Simulation summary

At the r2SCAN level, the neutral V_O defect (site 3 of 3) in GeSi4O10 in F222 (30-atom supercell, elemental reference states) (remark: doubtful: two programs disagree under PBEsol) shows a defect formation energy of 5.93 eV.

According to TASK, Ag2Te2Se in C2/m has a D(E) averaged from about 0.2 eV below to about 0.2 eV above EF of 0.479 states/eV per atom.

At the rev-vdW-DF2 level, the (110) surface plane of CaNi2In2 in C2/m (d_slab = 11.1 Å) (remark: doubtful: it includes the strain energy of another functional's geometry) shows a specific surface energy of 1.10 J/m2.

According to r2SCAN, the (10-11) surface plane of CaMg3 in P63/mmc (d_slab = 15.7 Å) has a specific surface energy of 0.70 J/m2.

At the HSE06 level, the (001) surface plane of WPt3Ni in C2/c (d_slab = 8.8 Å) shows a calculated band gap of 0.00 eV.

According to PBEsol, the Ta_Np defect in NaCl-type neptunium monophosphide (substitution level 1/16) has a substitutional energy of -0.31 eV.

According to HSE06, Mg4AuSn in R-3m has a D(E) averaged from about 0.4 eV below to about 0.4 eV above EF of 0.329 states/eV per atom.

According to r2SCAN, Cl substituting for S (site 1 of 2) in Ag2CdSnS3Se in Cm (16.7% Cl) has a unit-cell parameter a of 8.427 Å, a unit cell dimension b of 8.090 Å, a lattice parameter c of 7.486 Å, an average bond length at the dopant site (4 nearest neighbors) of 2.795 Å and a relative change in volume per atom of 2.858 %.

At the LAK level, Y2VIr2Rh in C2/m (remark: doubtful: it includes the strain energy of another functional's geometry) shows a formation energy referenced to the R-3m phases of Y2VIr3 and Y2VRh3 of -7.438 meV per atom.

At the r2SCAN+SOC level, the (010) surface plane of Ti3Mo2Pt in Cmmm (d_slab = 19.9 Å) (remark: doubtful: it includes the strain energy of another functional's geometry) shows a specific surface energy of 2.27 J/m2.

According to vdW-DF3-opt1, the (10-10) surface plane of Pd2AuTe6 in P-31m (d_slab = 12.3 Å) (remark: doubtful: it includes the strain energy of another functional's geometry) has a specific surface energy of 0.84 J/m2.

At the AM05 level, the Ta_W defect (site 5 of 5) in W5MoN6 in P3m1 (substitution level 1/20) shows a D(E) averaged from about 0.4 eV below to about 0.4 eV above EF of 0.670 states/eV per atom.